Computed values

Neutral interstitial Sn in tetragonal La2Rh4CuSn3 (space group P-4m2) (30-atom cell, chemical potentials of the pure elements) was studied in DFT-HSE06 (remark: doubtful: it includes the strain energy of another functional's geometry), where its formation energy equals -0.13 eV.
Within DFT-HSE06, neutral interstitial Sr in hexagonal SrCu3Ge2 (space group P63/mmc) (36-atom cell, chemical potentials of the pure elements) (remark: doubtful: it includes the strain energy of another functional's geometry) is found to have a formation energy of 2.66 eV.
Within DFT-PBEsol, a neutral Hg vacancy (5-fold site) in terlinguaite (Hg2OCl) (32-atom cell, chemical potentials of the pure elements) (remark: doubtful: it relaxed to a cell whose proportions differ from the given one's by over 8%) is found to have a formation energy of 2.30 eV.
A neutral Sn-on-Pd antisite defect (site 1 of 4) in tetragonal Pd9AuSn2 (space group P4/mmm) (24-atom cell, chemical potentials of the pure elements) was studied in DFT-r2SCAN, where its formation energy equals -1.49 eV.
Neutral Ar in an interstitial position in monoclinic La2TaNbO8 (space group C2) (24-atom cell, chemical potentials of the pure elements) was studied in DFT-PBEsol, where its formation energy equals 4.34 eV.
A neutral P-on-As antisite (site 1 of 2) in Sc6As3PS2 (space group C2/m) (36-atom cell, from the pure elements) was studied in SG4 (remark: doubtful: it includes the strain energy of another functional's geometry), where its formation energy equals -0.26 eV.
Within DFT-HSE06, a neutral Mg vacancy in hexagonal MgPt2Ga (space group P63/mmc) (32-atom cell, chemical potentials of the pure elements) (remark: doubtful: it includes the strain energy of another functional's geometry) is found to have a formation energy of 3.26 eV.
Neutral C in an interstitial position in hexagonal RhZn2Ga (space group P63/mmc) (32-atom cell, chemical potentials of the pure elements) was studied in PET-OMAD-S (machine-learned potential), where its formation energy equals 1.96 eV.
Within DFT-r2SCAN, a neutral Se vacancy (site 2 of 2) in monoclinic PbCd2Se3 (space group C2/c) (36-atom cell, chemical potentials of the pure elements) (remark: doubtful) is found to have a formation energy of 2.56 eV.
Within BEEF-vdW, a neutral S vacancy (5-fold site) in tetragonal La6YS8 (space group I4/mmm) (30-atom cell, chemical potentials of the pure elements) (remark: doubtful: it includes the strain energy of another functional's geometry) is found to have a formation energy of 4.93 eV.
Within r²SCAN+D3(BJ)-ATM, a neutral Cu vacancy (site 3 of 4) in Cu8In3Sn (space group P3m1) (36-atom cell, from the pure elements) is found to have a formation energy of 0.75 eV.
Within SG4, a neutral As-on-Sn antisite in Cd2Sn2AsSb3 (space group C2) (32-atom cell, from the pure elements) (remark: doubtful: it includes the strain energy of another functional's geometry) is found to have a formation energy of 0.95 eV.
Within DFT-r2SCAN, neutral H in an interstitial position in triclinic iron phosphate (space group P-1) (36-atom cell, chemical potentials of the pure elements) is found to have a formation energy of 0.15 eV.
A neutral Ag vacancy in Ca3PdAg2 (space group P4/mmm) (24-atom cell, from the pure elements) was studied in DFT (LDA) (remark: doubtful: it includes the strain energy of another functional's geometry), where its formation energy equals 0.76 eV.
Neutral B in an interstitial position in B2 CaPd (32-atom supercell, Ca-rich conditions) was studied in vdW-DF3-opt2 (remark: doubtful: it includes the strain energy of another functional's geometry), where its formation energy equals 1.50 eV.
Within DFT-r2SCAN, a neutral Zn interstitial in Y4Au3Zn (space group Pmm2) (32-atom cell, from the pure elements) is found to have a formation energy of 0.64 eV.